First-principles data

Q: What does PBE+D3(BJ) give for the rhombohedral MgZnSSe(11$\bar{2}$0) surface (No. 160) (8.0 Å film)?
A: The E$_{vac}$ − E$_{CBM}$ is 3.29 eV.